First-principles data

Ni4Fe3As4 [P4mm, tetragonal] was studied in r²SCAN, where its net magnetic moment equals 0.23 μB/atom.